Calculated properties

| Formula | Space group | System | Theory | Remark | Typical distance from Au to the nearest Au [Å] | Typical distance from Au to the nearest Al [Å] | Typical distance from Al to the nearest Al [Å] |
|---|---|---|---|---|---|---|---|
| cubic gold dialuminide (AuAl₂) | Fm3̄m | randomly placed Au vacancies, 17% of Au sites, equivalent to 5.8 per 100 total lattice sites | PBEsol | many defects may have changed form on relaxing | 4.09 | 2.56 | 2.83 |